First-principles data

RPBE//rev-vdW-DF2 predicts that AlH2(dmap) adsorbed on Al-terminated Ni2Al3(10-11) (dmap: 1-dimethylamino-2-propoxide) (remark: the same calculation in rev-vdW-DF2 missed its lab check) has an adsorption energy ΔE_ads (exothermic negative) of -1.40 eV and an E_f [Al(s)/CH4(g)/H2O(g)/NH3(g)/H2(g) references] of 3.69 eV.
r2SCAN+rVV10//rev-vdW-DF2 gives atomic I on Si-terminated NiSi2(111) with 6.9 I per nm² preadsorbed (1.15 nm² cell) (remark: the same calculation in rev-vdW-DF2 missed its lab check on clean surfaces) an adsorption energy ΔE_ads (exothermic negative) of -2.12 eV and a change in adsorption energy relative to the clean surface (positive = weaker binding) of 0.46 eV.
rev-vdW-DF2 predicts that NH3 adsorbed on Ru(10-15) precovered with 1.2 dmpd per nm² (1.69 nm² cell, dmpd: 2,4-dimethylpentadienyl) (remark: this method missed its lab check on clean surfaces) has an adsorption energy ΔE_ads (exothermic negative) of -1.21 eV.
optB88-vdW//rev-vdW-DF2 predicts that MoCl4 adsorbed on Mo(110) with an Al precoverage of 14.3 nm⁻² (1.12 nm² cell) (remark: the same calculation in rev-vdW-DF2 missed its lab check on clean surfaces; it may split as it lands) has an adsorption energy ΔE_ads (exothermic negative) of -3.55 eV.
HSE06-D3//r2SCAN+rVV10 predicts that HBr on 1 ML OH-capped Si(111) (one OH atop each top Si) (coverage 0.87 per nm², intact) (remark: not checked against measurements; an idealized termination; at best metastable, as a reacted form is lower in r2SCAN+rVV10) has an adsorbate binding energy Eb (more negative = stronger binding) of -0.24 eV.
r2SCAN+rVV10//rev-vdW-DF2 gives Al(N(CH3)2)3 adsorbed on Al-terminated RuAl(100) precovered with 1.9 Me-amd per nm² (1.61 nm² cell, Me-amd: N,N'-dimethylacetamidinate) (remark: the same calculation in rev-vdW-DF2 missed its lab check on clean surfaces) an adsorption energy ΔE_ads (exothermic negative) of -2.83 eV and a change in adsorption energy relative to the clean surface (positive = weaker binding) of 0.29 eV.
ωB97M-V//r2SCAN+rVV10 predicts that EtOH adsorbed on bare zinc-blende ZnS(110) (coverage 0.82 per nm², intact) (remark: the same calculation in r2SCAN+rVV10 missed its lab check) has an adsorbate binding energy Eb (more negative = stronger binding) of -1.09 eV.
optB88-vdW//rev-vdW-DF2 predicts that Al(N(CH3)2)2I adsorbed on Al-terminated D0₂₃-ZrAl3(110) (remark: the same calculation in rev-vdW-DF2 missed its lab check; some starts fell apart, so it may be short-lived) has an adsorption energy ΔE_ads (exothermic negative) of -3.11 eV and an E_f [Al(s)/CH4(g)/NH3(g)/HI(g)/H2(g) references] of -1.12 eV.
rev-vdW-DF2//r2SCAN+rVV10 gives CF4 on C-type (bixbyite) Y2O3(111) after fluorination to 3.1 bridging F per square nanometre (coverage 0.52 per nm², intact) (remark: not checked against measurements) an adsorbate binding energy Eb (more negative = stronger binding) of -0.31 eV.
RPBE//rev-vdW-DF2 predicts that Al(CH3)3 adsorbed on the Al-terminated Al3Ta(110) surface precovered with 17.2 Al atoms/nm² (1.4 nm² cell) (remark: the same calculation in rev-vdW-DF2 missed its lab check on clean surfaces) has an adsorption energy ΔE_ads (exothermic negative) of 0.03 eV.
r2SCAN+rVV10//rev-vdW-DF2 predicts that chlorine adatom on chlorine-precovered rhodium (211) (5.6 × 10¹⁴ preadsorbed atoms/cm²) (1.07 nm² cell) (remark: the same calculation in rev-vdW-DF2 missed its lab check on clean surfaces; the slab's lower magnetic state isn't used) has an adsorption energy ΔE_ads (exothermic negative) of -3.12 eV and a change in adsorption energy relative to the clean surface (positive = weaker binding) of 0.93 eV.
RPBE//rev-vdW-DF2 gives AlH(CH3)2 adsorbed on Al/Ni-terminated NiAl(110) precovered with 2.4 dmap per nm² (1.64 nm² cell, dmap: 1-dimethylamino-2-propoxide) (remark: the same calculation in rev-vdW-DF2 missed its lab check on clean surfaces; the layer rearranges into a higher form than its reference, and a lower one may exist; an adsorbed state may be short-lived; the layer has a lower arrangement that the search missed) an adsorption energy ΔE_ads (exothermic negative) of -0.48 eV.
ωB97M-V//r2SCAN+rVV10 predicts that GaMe3 adsorbed on GaN(10-10), with one OH on each top Ga and one H on each top N (coverage 1.01 per nm², intact) (remark: not checked against measurements) has an adsorbate binding energy Eb (more negative = stronger binding) of -1.02 eV.
r2SCAN+rVV10//rev-vdW-DF2 predicts that an adsorbed Cl atom on the Si-terminated TaSi2(10-12) surface precovered with 7.9 Br atoms/nm² (1.53 nm² cell) (remark: the same calculation in rev-vdW-DF2 missed its lab check on clean surfaces; the surface itself rearranges; the layer rearranges into a lower form than its reference; may include a further rebuilding of the surface) has an adsorption energy ΔE_ads (exothermic negative) of -2.80 eV and a change in adsorption energy relative to the clean surface (positive = weaker binding) of 0.92 eV.
optB88-vdW//rev-vdW-DF2 predicts that N2O adsorbed on Ir(111) with an Cl precoverage of 7.8 nm⁻² (1.03 nm² cell) (remark: the same calculation in rev-vdW-DF2 missed its lab check on clean surfaces; the search may have missed a lower arrangement of the layer) has an adsorption energy ΔE_ads (exothermic negative) of -0.23 eV.
r2SCAN+rVV10//rev-vdW-DF2 gives SiH3N(CH3)2/N(CH3)2-covered tetragonal MoSi2(112) (Si-terminated, 4.0 N(CH3)2/nm²) (1.24 nm² cell) (remark: the same calculation in rev-vdW-DF2 missed its lab check on clean surfaces) an adsorption energy ΔE_ads (exothermic negative) of -0.40 eV.